Simulation summary

With DFT (PBE), we obtain for CdMn2ZnTe4 (Cm, #8) ((001) in-plane biaxial strain of -2%) a largest spin moment on one atom of 4.784 μB.